Calculated properties

tetragonal Sc$_{2}$IrPd$_{3}$Ge$_{4}$ (space group No. 115) was studied in r2SCAN meta-GGA, where its field gradient Vzz (Ir) equals -5.94 ×10²¹ V/m² and its field gradient's asymmetry (Ir) equals 0.00. The 193Ir Mössbauer spectrum of Mg4IrPd2 (space group R-3m) was studied in r2SCAN meta-GGA, where its quadrupole splitting (Ir) equals -0.29 mm/s, its field gradient Vzz (Ir) equals -1.87 ×10²¹ V/m² and its field gradient's asymmetry (Ir) equals 0.00. $\mathrm{Ti_{i}}$ in tetragonal ordered Zr$_{0.75}$Ti$_{0.25}$O$_{2}$ (space group No. 121) (at the chemical potential limit most favorable to the defect) was studied in r2SCAN with HSE06 band edges (remark: further charges may be stable), where its formation energy with Fermi level at valence band top (charge +1) equals -0.53 eV. V on Ag's site in BaAgTeF (space group P4/nmm) was studied in r2SCAN+rVV10 with HSE06 band edges, where its transition level above valence band (+2/+1) equals 0.32 eV. monoclinic Cs$_{3}$TbBi$_{2}$Te$_{6}$ (space group No. 12) was studied in HSE06 hybrid DFT (remark: 4f levels left out), where its theoretical band gap with spin-orbit coupling equals 1.52 eV and its theoretical least direct gap with spin-orbit coupling equals 1.65 eV. Within r2SCAN meta-GGA, half-Heusler HfPdSn (space group F-43m) is found to have a hole polaron mass of 0.66 m_e. orthorhombic Pd$_{8}$Au$_{2}$P (space group No. 71) was studied in r2SCAN meta-GGA, where its field gradient Vzz (Au) equals 1.44 ×10²¹ V/m², its field gradient's asymmetry (Au) equals 0.76, its quadrupole coupling size (Au) equals 19.1 MHz and its highest NQR line (Au) equals 10.4 MHz. Within r2SCAN meta-GGA, Au-197 Moessbauer spectrometry of triclinic La$_{2}$GdAuO$_{6}$ (space group No. 2) is found to have a quadrupole splitting (Au) of 1.38 mm/s, a field gradient Vzz (Au) of 12.9 ×10²¹ V/m² and a field gradient's asymmetry (Au) of 0.15. Within HSE06 hybrid DFT, the ($\mathrm{Sr_{La}}$ + $\mathrm{Sr_{La}}$) complex in rhombohedral perovskite lanthanum aluminium oxide (remark: the host may rearrange around Sr_La–Sr_La(+2)) is found to have a net spin moment (charge +2) of 2 μB. Within r2SCAN with HSE06 band edges, $\mathrm{Cl_{O}}$ in pyrochlore thulium dititanate (Wyckoff site 48f, x = 0.42, y = 0.12, z = 0.12, optimal growth conditions for forming this defect) (remark: further charges may be stable) is found to have a formation energy with Fermi level at valence band top (charge +1) of -1.15 eV. Within r2SCAN+U, with Sm³⁺ and U = 5 eV, orthorhombic SmBiW$_{2}$O$_{9}$ (space group No. 62) (at the r2SCAN geometry) is found to have a theoretical band gap of 2.97 eV. cubic Ni$_{3}$CrSe$_{4}$ (space group No. 215) was studied in r2SCAN with spin–orbit coupling, where its magnetic anisotropy constant equals -0.13 MJ/m³ and its magnetic anisotropy energy equals -0.041 meV per magnetic atom. Within r2SCAN meta-GGA, La12Co6Au (space group Im-3) is found to have a Curie Weiss temperature of 148 K. Within r2SCAN meta-GGA, orthorhombic Ti$_{6}$AuGa$_{5}$ (space group No. 71) is found to have a field gradient Vzz (Au) of -24.0 ×10²¹ V/m², a field gradient's asymmetry (Au) of 0.09, a quadrupole coupling size (Au) of 318 MHz and a highest NQR line (Au) of 159 MHz. Within r2SCAN+rVV10, RbY6C2Br12 (space group P-1) is found to have a distance to the next valence band of its spin of 0.79 eV. Within r2SCAN meta-GGA, tetragonal CrPt$_{2}$Zn (space group No. 139) is found to have a field gradient Vzz (Pt) of 8.03 ×10²¹ V/m² and a field gradient's asymmetry (Pt) of 0.00. a CdI$_{2}$/PbI$_{2}$ van der Waals heterostructure was studied in r2SCAN+rVV10 with HSE06 band edges (remark: this method failed a lab check: barrier for holes), where its hole barrier from the lower sheet into the upper equals -0.110 eV. Within revPBE, tetragonal LaAuSb$_{2}$ (space group No. 129) is found to have a longitudinal speed of sound of 3.33 km/s, a transverse speed of sound of 1.76 km/s and a Debye temperature of 194 K. Within r2SCAN meta-GGA, HgZr(AsO4)2 (space group C2/m) is found to have a field gradient Vzz (Hg) of -57.0 ×10²¹ V/m², a field gradient's asymmetry (Hg) of 0.08, a quadrupole coupling size (Hg) of 534 MHz and a highest NQR line (Hg) of 267 MHz. cubic HfFeRhIn (space group No. 216) was studied in r2SCAN meta-GGA, where its sizes of spin moments (with spin-orbit coupling, Rh) equals 0.16 μB. Within r2SCAN with spin–orbit coupling, Ba2BiSbS5 (space group Cmc21) (remark: The undoped crystal's own electrons and holes change the coefficient by 10 μV/K or more up to 10²⁰ per cm³ at 300 K, up to 10²⁰ at 600 K and up to 10²⁰ at 900 K, and the second set's often at heavier doping and lower temperature too. Those values hang on the gap, and on giving electrons and holes the same relaxation time. r2SCAN can close a real gap. HSE06 gives these bands a gap of 0.22 eV) is found to have a undoped Seebeck coefficient (a, 300 K) of -4 μV/K. rhombohedral CsReCl$_{6}$ (space group No. 148) was studied in r2SCAN meta-GGA, where its spin wave stiffness equals 385 meV Å² and its exchange stiffness equals 1.4 pJ/m. Within r2SCAN with HSE06 band edges, La on Ba's site in Ba4PtTi2O10 (space group Cmce) (site 8f at 0 0.03 0.36, in the growth that favours it most) is found to have a formation energy with Fermi level in mid gap of 0.79 eV. Within r2SCAN meta-GGA, orthorhombic ScTi$_{3}$Co$_{2}$ (space group No. 26) is found to have a best other order less best altermagnet of 1.2 meV per magnetic atom.